Simulation summary

formula; space group; case; theory; result
Al1 In1 Se6 Zn3; #146; -1.5% biaxial strain parallel to (0001); PBEsol; calculated band gap 1.33 eV
Hf5 Ni3; #123; -; SevenNet-0 (machine-learned potential); volume 17.6 Å³/atom